## Ca4Pd3Zn (Pmm2)
hybrid DFT (HSE06) results
remark: doubtful: it includes the strain energy of another functional's geometry
formation energy: -0.65 eV/atom

## Eu₂SnSeTe₂ (Immm)
DFT (PBEsol) results
formation energy: -1.28 eV/atom

## ordered Zr₀.₇₅Ti₀.₂₅S₂ (P4̄3m)
r2SCAN-L results
formation energy: -1.46 eV/atom

## Cr₃Hf₂Ta₃C₈ (P2/m)
DFT (PBEsol) results
formation energy: -0.43 eV/atom

## Li₂ZnBr₂I₂ (P1)
PET-MAD-S 1.6 (machine-learned potential) results
formation energy: -1.39 eV/atom

## 2H-VTe₂ (P6₃/mmc)
r2SCAN+D3(BJ) results
formation energy: -0.39 eV/atom

## Pt₅Cu (P4/mmm)
DFT (PBEsol) results
formation energy: -0.04 eV/atom

## RuCu₃Al₄ (Cmmm)
vdW-DF2 results
remark: doubtful: it includes the strain energy of another functional's geometry
formation energy: -0.30 eV/atom

## NiTaMo₄ (Cmmm)
DFT (PBEsol) results
formation energy: 0.11 eV/atom

## NbVFe₆ (P6̄m2)
MACE-MPA-0 (machine-learned potential) results
formation energy: 0.04 eV/atom

## InB3N4 (Cm)
DFT (PBEsol) results
formation energy: -0.71 eV/atom

## AgSeO2F (P21/m)
DFT (PBEsol) results
formation energy: -0.83 eV/atom

## Ti₆MoFe (I4/mmm)
DFT (r2SCAN) results
formation energy: -0.01 eV/atom

## Y2Ga2Si2N (I4/mmm)
DFT (PBEsol) results
formation energy: -0.51 eV/atom

## Ba₂Fe₂OSe₂F₂ (I4/mmm)
DFT (r2SCAN) results
formation energy: -2.30 eV/atom

## BeCu₂F₄ (I4̄2m)
optB88-vdW results
remark: doubtful: it includes the strain energy of another functional's geometry
formation energy: -2.00 eV/atom